## an SnS-type monolayer of SnS, at +2% biaxial strain, relaxed from a polar start
r²SCAN+rVV10 results
remark: not checked against measurements
shortest Sn–S bond length for 5-coordinate Sn: 2.57 Å
d_max(Sn–S) for 5-coordinated Sn: 3.40 Å

## the gas-phase ion-pair formation e⁻ + SnCl4(NH3) → SnCl4⁻ + NH3⁺ + e⁻
ωB97M-V//ωB97X-D3(BJ) results
remark: not checked against measurements
0 K thermochemical threshold energy: 8.30 eV